First-principles data

r²SCAN predicts that tetragonal lithium strontium fluoride (Li₂SrF₄) [I422] has a volumetric mass density of 3.38 g/cm³ and a cohesive energy per atom of 4.71 eV atom⁻¹.

optB86b-vdW gives hexagonal sodium barium phosphide (NaBaP) [P-62m] a volumetric mass density of 3.80 g/cm³ and an energy relative to the most stable decomposition products of -75 meV per atom.

r2SCAN+rVV10 predicts that sulvanite Cu3NbTe4 [P-43m] has a volumetric mass density of 6.40 g/cm³, an energy relative to the most stable decomposition products of -77 meV per atom and a cohesive energy per atom of 3.98 eV atom⁻¹.

r2SCAN+rVV10 predicts that rhombohedral RbNF₆ [R-3] has a volumetric mass density of 3.44 g/cm³, an energy relative to the most stable decomposition products of 239 meV per atom and a cohesive energy per atom of 2.22 eV atom⁻¹.